First-principles data

aminated monoclinic HfO2(001), with 3.8 bridging NH2 and 3.8 bridging OH per nm², after replacing 1.9 NH2 per nm² by Br, cell area 1.05 nm² by r2SCAN+rVV10 (remark: a rebuilt layer, which a real surface needn't reach; from a provisional projection; the starting surface has a lower form) => ICOHP_avg,before of retained Hf–O back bonds for surface Hf that ends up bonded to 1 added Br -5.11 eV, average Hf-O back-bond ICOHP after surface modification (unbroken bonds, surface Hf with 1 added Br) -4.92 eV
diamond cubic Si (space group Fd-3m), vacancy of Si next to a vacancy of Si, charge -1, spin 1/2, about Cs symmetry, nucleus: Si with 4 Si at 2.36 to 2.37 Å, 3.9 Å from the atom with the most spin, mean of 2 alike by DD-PBE0 on HSE06 geometries (remark: the ground state is unsure; may not be the lowest state of this charge; may be spin-contaminated; not the lowest state that a search found) => atomic spin population (Voronoi partitioning) 0.024 electrons
pristine Cu(111), reaction Co(CO)3(NO) → O* + C3CoNO3*, at a gas pressure of 10 Pa, in a 0.88 nm² simulation cell by transition-state theory on r2SCAN+rVV10 (remark: this method missed its lab check on sticking probabilities; the product can fall back, so it assumes a further step that takes 1 s; with estimated vibrations) => lg(r_net / s⁻¹) per site, competing pathways excluded, T = 150 °C 4.1, lg(r_net / s⁻¹) per site, competing pathways excluded, T = 250 °C 3.5, lg(r_net / s⁻¹) per site, competing pathways excluded, T = 350 °C 2.8, lg(r_net / s⁻¹) per site, competing pathways excluded, T = 450 °C 1.2
ZrO₂ in the tetragonal P42/nmc phase, -2% biaxial strain relative to the polar phase's (111) plane, lowest-energy orientation for this phase by r2SCAN+rVV10 (remark: not checked against measurements) => one third of the trace of the optical dielectric tensor 5.09
amorphous In-Zn-O with In:Zn = 2:1, O atom (bonded to 3 In and 1 Zn; 3.57 Å from the defect) at interstitial H (charge +1; as a hydroxyl; nearest metals In at 2.6 Å, Zn at 2.6 Å, In at 2.7 Å, In at 3.1 Å and In at 3.2 Å) by r2SCAN meta-GGA (remark: not checked against measurements; a learned potential made the glass; includes a lasting rearrangement of the glass; without the cell's charged background, about 0.2 eV higher per unit of positive charge; with the core hole its sign may differ) => O 1s XPS binding energy shift (initial-state approximation) referenced to the mean of all O sites in the defect-free film 0.44 eV, initial-state O 1s core-level binding energy shift relative to the same atom in the defect-free structure 0.21 eV
amorphous-state AlOF, reaction Al* + 3 F* + CH3OH(g) → Al vacancy + AlF2(OCH3)(g) + HF(g) at a top Al atom (originally bonded to 4 F and 2 O), rebuilt surface geometry, in-plane cell area 1.39 nm² by r2SCAN+rVV10 (remark: this method missed its lab check on which materials etch; one site of one small amorphous model) => overall reaction energy per atom removed 6.07 eV
the aqueous cleavage of the Ge-Si bond of GeH(GeH3)(SiH3)-SiH3 (a cluster model of SiGe) by HF, 3 further explicit waters, etchant at 1 mol/L, direct path with no adduct by LC-ωPBE-D3(BJ)/SMD//B3LYP-D4 (remark: this method missed its lab check; ωB97M-V's barriers for Ge and SiGe are far above those from measured etch rates) => Gibbs free energy barrier at 25 °C (largest rise from the reactants or any preceding minimum) 185.9 kJ mol⁻¹, log10 of the Eyring rate constant per bond (s⁻¹) at 25 °C and 1 M etchant -19.8
reaction cyclo[C(CH3)(SiH3)CHCHCHCH]* → (MeCp)* + SiH3* on Sc/Si-terminated ScSi(010) (axes c < a < b) by r2SCAN+rVV10//rev-vdW-DF2 (remark: the same calculation in rev-vdW-DF2 missed its lab check; the program warned about an electronic state; it probably has a faster way to split) => E_a from the adsorbed reactant 0.48 eV, apparent activation barrier, referenced to the gas-phase reactant -1.74 eV
the gas-phase dissociation (CF3)2CHOH⁻ (rearranged) → (CF3)2COH + H⁻, parent molecule: hexafluoroisopropanol by ωB97M-V//ωB97X-D3(BJ) (remark: not checked against measurements) => dissociation energy at 0 K 3.43 eV
AlN(0001), with NH2 on three in four of the top Al atoms and NH3 on the rest, reaction Ru(PhEt)(Et-chd) → Ru(PhEt)* + Et-chd (Ru(PhEt)(Et-chd) = (1-ethyl-1,4-cyclohexadiene)(ethylbenzene)ruthenium), 1.00 nm² cell, gas at 10 Pa by transition-state theory on optB88-vdW//r2SCAN+rVV10 (remark: r2SCAN+rVV10 missed its lab check on sticking probabilities; a lower path may exist; an upper limit; crowded by its periodic images; from a constrained structure, not a true saddle; the polar slab has an unscreened field; the product isn't quite the equation's; with estimated vibrations) => lg(r_net / s⁻¹) per site, competing pathways excluded, T = 150 °C -16.6, lg(r_net / s⁻¹) per site, competing pathways excluded, T = 250 °C -14.1, lg(r_net / s⁻¹) per site, competing pathways excluded, T = 350 °C -12.5, lg(r_net / s⁻¹) per site, competing pathways excluded, T = 450 °C -11.2
Cu₂O(100) with 5.6×10¹⁴ cm⁻² bridging OH (copper native oxide model), full inhibitor layer of butylphosphonic acid (bound by BuPO3H2 + OH* → PC4H10O3* + H2O), 1.43 nm² supercell, coverage of 5.6 molecules/nm² by r2SCAN+rVV10 => slab highest occupied molecular orbital (HOMO) energy, E − E_vac -3.73 eV, energy of the slab's lowest empty electronic level with the vacuum level at zero -2.74 eV
one Ru atom on free-standing pristine monolayer 1H-MoSe2 by RPBE on r2SCAN+rVV10 geometries (remark: not checked against measurements) => out-of-plane migration barrier through the layer from the landing site 1.45 eV
indium-doped SiGe (F-43m) with a dopant concentration of 7.3×10²⁰ atoms/cm³ (3.12% of the silicon replaced), ordered alloy supercell, periodic charge-neutral doping, pristine r2SCAN lattice constants, SOC not included by r2SCAN meta-GGA (remark: the same calculation in HSE06 missed its lab check) => optical hole mass with E_F shifted rigidly in the undoped host bands to give the same hole count 0.317 m_0, unscreened Drude plasma frequency of the pure host with equivalent rigid-band hole doping 1.78 eV
gaseous BMeEt, name: ethyl(methyl)boron by binary-encounter-Bethe (BEB) theory on Hartree-Fock orbitals with an ωB97M-V threshold (remark: not checked against measurements) => Maxwell-averaged electron ionisation rate coefficient ⟨σv⟩ at T_e = 2 eV 5.8e-16 m³/s, Maxwell-averaged electron ionisation rate coefficient ⟨σv⟩ at T_e = 3 eV 3.1e-15 m³/s, Maxwell-averaged electron ionisation rate coefficient ⟨σv⟩ at T_e = 5 eV 1.6e-14 m³/s, Maxwell-averaged electron ionisation rate coefficient ⟨σv⟩ at T_e = 10 eV 7.7e-14 m³/s
amorphous 3:2:1 indium-gallium-zinc oxide, Ga atom (bonded to 6 O at 1.92 to 2.17 Å), undefected host, quenched structure no. 2 by r2SCAN with semicore states (remark: such values missed their lab check; a learned potential made the glass) => ⁷¹Ga quadrupolar coupling constant C_Q -7.2 MHz
the reaction CH3O* → CH3* + O* on Al/Co-terminated CoAl(110) by r2SCAN+rVV10//rev-vdW-DF2 (remark: the same calculation in rev-vdW-DF2 missed its lab check; the slab's lower magnetic state isn't used) => E_a from the adsorbed reactant 1.59 eV